Computed values

Formula & Symmetry & Functional & Remark & Alloy formation enthalpy from the C2/c parent compounds Ag₂Au and Pt₂Au [meV per atom] \\
\hline
AgPt₃Au₂ & C2 & optB88-vdW & doubtful: it includes the strain energy of another functional's geometry & -17.81 \\